DFT results

Q: What does r2SCAN meta-GGA give for titanium incorporated on the niobium sublattice (TiNb) (14-fold site) in Nb<sub>3</sub>N (space group Pnma) (sublattice concentration 1/24)?
A: The energy of substitution is -0.3 eV.

Task: estimate the DFT-LDA result for bismuth incorporated on the selenium sublattice (BiSe) in Cd<sub>3</sub>Se<sub>2</sub>Te (space group Imm2) (sublattice concentration 1/10) (remark: doubtful: it includes the strain energy of another functional's geometry).
Answer: energy of substitution 2.3 eV

Q: What does DFT-LDA give for carbon incorporated on the selenium sublattice (CSe) in NaCl-type scandium monoselenide (sublattice concentration 1/16) (remark: doubtful: it includes the strain energy of another functional's geometry)?
A: The energy of substitution is 1.6 eV.

Q: What does r2SCAN+D3(BJ)-ATM give for a Sc_Sn center in stannite-type SnHgCu2Te4 (1/4 substitution)?
A: The energy of substitution is -2.0 eV.

Q: What does r2SCAN+rVV10 give for Mn substituting for Ti (site 2 of 2) in Ti8GaC4 (space group C2/m) (1 in 16)?
A: The energy of substitution is 2.0 eV.

Q: What does PET-OMat-S (machine-learned potential) give for Ni substituting for Au in Cs5AuAs2 (space group R-3m) (1 in 4)?
A: The energy of substitution is 1.4 eV.

Task: estimate the DFT (PBEsol) result for tin at a substitutional site (SnTi) (14-fold site) in omega-titanium (sublattice concentration 1/36).
Answer: energy of substitution -1.2 eV

Task: estimate the PET-OMat-S (machine-learned potential) result for zinc incorporated on the aluminum sublattice (ZnAl) (site 4 of 6) in Co<sub>7</sub>Al<sub>12</sub> (space group P-1) (sublattice concentration 1/24).
Answer: energy of substitution 0.8 eV

Task: estimate the HSE06 hybrid DFT result for hafnium incorporated on the lead sublattice (HfPb) (site 1 of 2) in lead(II,IV) oxide (space group Pbam) (sublattice concentration 1/12) (remark: doubtful: it includes the strain energy of another functional's geometry).
Answer: energy of substitution -7.9 eV

Task: estimate the PET-OMat-S+D3(BJ) (machine-learned potential) result for copper incorporated on the magnesium sublattice (CuMg) in MgCd<sub>2</sub>HgS<sub>4</sub> (space group I-42m) (sublattice concentration 1/4).
Answer: energy of substitution 2.9 eV

Q: What does HSE06 hybrid DFT give for tungsten incorporated on the molybdenum sublattice (WMo) in MoPt<sub>2</sub>Si<sub>3</sub> (space group Pmc2<sub>1</sub>) (sublattice concentration 1/4)?
A: The energy of substitution is 0.6 eV.

Q: What does r2SCAN+D4 give for N substituting for O in Li2CuO2 (space group C2/m) (1 in 12) (remark: doubtful: it includes the strain energy of another functional's geometry)?
A: The energy of substitution is 4.3 eV.

Task: estimate the r2SCAN-L result for bismuth incorporated on the zirconium sublattice (BiZr) in ZrPdSi (space group Pnma) (sublattice concentration 1/8) (remark: doubtful: it includes the strain energy of another functional's geometry).
Answer: energy of substitution 4.0 eV

Task: estimate the SCAN+rVV10 result for bismuth incorporated on the tellurium sublattice (BiTe) (site 1 of 3) in a sheet of Pt<sub>4</sub>S<sub>2</sub>Se<sub>3</sub>Te<sub>3</sub> (sublattice concentration 1/6) (remark: doubtful: it includes the strain energy of another functional's geometry).
Answer: energy of substitution 0.4 eV

Q: What does MS-B86bl give for calcium incorporated on the indium sublattice (CaIn) in indium monotelluride (space group Fm-3m) (sublattice concentration 1/16) (remark: doubtful: it includes the strain energy of another functional's geometry)?
A: The energy of substitution is -2.3 eV.

Task: estimate the DFT (PBEsol) result for Mn substituting for Ir in IrB (space group Cmcm) (1 in 16).
Answer: energy of substitution 0.4 eV

Task: estimate the MACE-MPA-0 (machine-learned potential) result for Cu substituting for In in PtIn2 (space group Fm-3m) (1 in 16).
Answer: energy of substitution 1.2 eV

Task: estimate the rVV10 result for tellurium incorporated on the sulfur sublattice (Te<sub>S</sub>) (next to 2 Mo and 1 V) in ZrMo<sub>2</sub>VS<sub>8</sub> (space group Pmm2) (sublattice concentration 1/16).
Answer: energy of substitution 1.0 eV

Q: What does r2SCAN meta-GGA give for indium incorporated on the cadmium sublattice (InCd) in Ba<sub>2</sub>Cd (space group I4/mmm) (sublattice concentration 1/9)?
A: The energy of substitution is -0.5 eV.

Task: estimate the BEEF-vdW result for thallium incorporated on the cadmium sublattice (TlCd) (site 3 of 5) in Cd<sub>5</sub>ZnS<sub>5</sub>Te (space group P3m1) (sublattice concentration 1/20) (remark: doubtful: it includes the strain energy of another functional's geometry).
Answer: energy of substitution 1.5 eV

Task: estimate the DFT (PBEsol) result for iodine incorporated on the bromine sublattice (IBr) in Cs<sub>2</sub>PbGeBr<sub>6</sub> (space group I4/mmm) (sublattice concentration 1/18).
Answer: energy of substitution 0.5 eV

Q: What does PET-OMat-S (machine-learned potential) give for Mn substituting for Cu in Ni2CuIn2 (space group P-3m1) (1 in 6)?
A: The energy of substitution is -0.1 eV.

Q: What does WC give for copper incorporated on the zinc sublattice (CuZn) in BaZnPb (space group P6<sub>3</sub>/mmc) (sublattice concentration 1/8) (remark: doubtful: it includes the strain energy of another functional's geometry)?
A: The energy of substitution is 0.4 eV.

Task: estimate the PBEsol+D3 result for Au substituting for Mg in SrMg2H6 (space group P4/mmm) (1 in 8) (remark: doubtful: it includes the strain energy of another functional's geometry).
Answer: energy of substitution 2.6 eV

Task: estimate the PET-MAD-S 1.6 (machine-learned potential) result for Tl substituting for In in In2SbBi (space group P-4m2) (1 in 16).
Answer: energy of substitution 0.6 eV

Task: estimate the DFT-LDA result for yttrium incorporated on the rhodium sublattice (YRh) in TiRh<sub>3</sub> (space group Pm-3m) (sublattice concentration 1/24) (remark: doubtful: it includes the strain energy of another functional's geometry).
Answer: energy of substitution 1.1 eV

Q: What does PET-OMat-S (machine-learned potential) give for tungsten incorporated on the cadmium sublattice (WCd) in stannite-type Cu<sub>2</sub>CdSnTe<sub>4</sub> (sublattice concentration 1/4)?
A: The energy of substitution is 3.1 eV.

Task: estimate the PET-OMat-S (machine-learned potential) result for antimony incorporated on the niobium sublattice (SbNb) (site 3 of 3) in HfNb<sub>3</sub>CN<sub>2</sub> (space group C2) (sublattice concentration 1/15).
Answer: energy of substitution 4.2 eV

Q: What does r2SCAN+D4 give for gallium incorporated on the aluminum sublattice (GaAl) in delafossite silver aluminum oxide (space group R-3m) (sublattice concentration 1/7)?
A: The energy of substitution is 3.1 eV.

Task: estimate the DFT (PBEsol) result for Si substituting for As in Ga4N2PAs (space group Amm2) (1 in 6) (remark: doubtful).
Answer: energy of substitution 1.0 eV

Q: What does DFT (PBEsol) give for lead incorporated on the aluminum sublattice (PbAl) in manganese aluminum (space group P4/mmm) (sublattice concentration 1/16)?
A: The energy of substitution is 2.5 eV.

Q: What does HSE06 hybrid DFT give for vanadium incorporated on the titanium sublattice (site 2 of 2) in HfTi<sub>2</sub>SiO<sub>8</sub> (space group Cmm2) (sublattice concentration 1/4)?
A: The energy of substitution is 1.9 eV.